Simulation summary

Compound  Space group  Case  Theory  Result
Zr2ZnIn3  I-4m2  spin-orbit: if heavy  r2SCAN meta-GGA  logarithmic mean energy of the phonons that couple in r2SCAN, with any correction for spin-orbit coupling 14.2 meV; product of λ and the phonons' mean square energy 71.7 meV²
KNi2Ga9  P-62m  spin-orbit: if heavy  r2SCAN meta-GGA  logarithmic mean energy of the phonons that couple in r2SCAN, with any correction for spin-orbit coupling 12.8 meV; London penetration depth without defects in r2SCAN, with any correction for spin-orbit coupling 59 nm; coherence length without defects in r2SCAN, with any correction for spin-orbit coupling 453 nm; spread of the superconducting gap over the Fermi surface in r2SCAN, with any correction for spin-orbit coupling 49 %; product of λ and the phonons' mean square energy 125 meV²
TiGaAl2  P4/mmm  spin-orbit: if heavy  r2SCAN meta-GGA  logarithmic mean energy of the phonons that couple in r2SCAN, with any correction for spin-orbit coupling 24.4 meV; London penetration depth without defects in r2SCAN, with any correction for spin-orbit coupling 39 nm; coherence length without defects in r2SCAN, with any correction for spin-orbit coupling 1021 nm; spread of the superconducting gap over the Fermi surface in r2SCAN, with any correction for spin-orbit coupling 95 %; product of λ and the phonons' mean square energy 316 meV²
Ti2ZnN  P6_3/mmc  spin-orbit: if heavy  r2SCAN meta-GGA  logarithmic mean energy of the phonons that couple in r2SCAN, with any correction for spin-orbit coupling 18.0 meV; London penetration depth without defects in r2SCAN, with any correction for spin-orbit coupling 65 nm; coherence length without defects in r2SCAN, with any correction for spin-orbit coupling 484 nm; spread of the superconducting gap over the Fermi surface in r2SCAN, with any correction for spin-orbit coupling 224 %; product of λ and the phonons' mean square energy in r2SCAN, with any correction for spin-orbit coupling 412 meV²
ScTi4N5  I4/m  spin-orbit: if heavy  r2SCAN meta-GGA  logarithmic mean energy of the phonons that couple in r2SCAN, with any correction for spin-orbit coupling 34.3 meV; London penetration depth without defects in r2SCAN, with any correction for spin-orbit coupling 41 nm; coherence length without defects in r2SCAN, with any correction for spin-orbit coupling 49 nm; spread of the superconducting gap over the Fermi surface in r2SCAN, with any correction for spin-orbit coupling 39 %; product of λ and the phonons' mean square energy in r2SCAN, with any correction for spin-orbit coupling 1260 meV²
Sr3Ga3Al  Imm2  spin-orbit: if heavy  r2SCAN meta-GGA  logarithmic mean energy of the phonons that couple in r2SCAN, with any correction for spin-orbit coupling 13.3 meV; London penetration depth without defects in r2SCAN, with any correction for spin-orbit coupling 91 nm; coherence length without defects in r2SCAN, with any correction for spin-orbit coupling 308 nm; spread of the superconducting gap over the Fermi surface in r2SCAN, with any correction for spin-orbit coupling 99 %; product of λ and the phonons' mean square energy in r2SCAN, with any correction for spin-orbit coupling 163 meV²
BaMg5In2  Immm  spin-orbit: if heavy  r2SCAN meta-GGA  logarithmic mean energy of the phonons that couple in r2SCAN, with any correction for spin-orbit coupling 13.1 meV; product of λ and the phonons' mean square energy in r2SCAN, with any correction for spin-orbit coupling 88 meV²; depairing current density without defects 0.00 MA/cm²